r2SCAN, intrinsic part, bands filled at 300 K run on TiTe5 (Cmcm) finished: σ_SH (r2SCAN, spin ∥ spin current) = 107 ħ/e S/cm, r2SCAN SHC = 80 ħ/e S/cm
r2SCAN, intrinsic part, bands filled at 300 K run on InNb2O6 (C2/m) finished: σ_SH (r2SCAN, spin ∥ spin current) = 9 ħ/e S/cm, r2SCAN SHC = 4 ħ/e S/cm